Computed values

- bare Rh(111), Cl atom (bonded to W; one of 2 alike) of intact adsorbed WCl6, coverage 1.01 per nm²: r2SCAN ΔSCF on r2SCAN+rVV10 geometries (remark: not checked against measurements; at best metastable, as a reacted form is lower) Cl 2p3/2 BE shift, initial-state part (adsorbate-free surface WF added, reference: Cl bonded to W in gas-phase WCl6) -1.13 eV